Computed values

Within rev-vdW-DF2, trigonal Hf3 Se5 Te3 Ti1 (P3m1, No. 156) (+0.8% uniaxial strain along [1-100]) is found to have a theoretical band gap of 0.0 eV.
monoclinic Ba1 O4 Sr1 (C2/m, No. 12) (at 12 GPa) was studied in HSE06, where its theoretical min. direct gap equals 4.131 eV and its median optical transition energy equals 12.07 eV.